Simulation summary

Tl4BaSCl4 (space group I4/m); DFT-r2SCAN; volumetric mass density: 5.59 g cm⁻³; formation energy with respect to competing phases: 47 meV per atom; cohesive energy: 3.30 eV/atom
ZrVC (space group P4/nmm); DFT-PBE; cell volume per atom: 13.6 A^3/atom
V3B4 (space group Immm); DFT-r2SCAN; shear modulus G: 249 GPa; elastic modulus: 582 GPa
LiHfIrSn (space group F4̄3m); GLLB-SC; computed E_g (GLLB-SC): 2.47 eV